Calculated properties

At the r2SCAN meta-GGA level, trigonal Ba3O2Se [P-3m1, trigonal] shows an electron effective mass of 0.49 m0.